Computed values

HSE06 predicts that the CaTaGe (101) surface (space group P4/nmm) (film thickness 14.3 Å) has an E_vac − EF of 2.39 eV.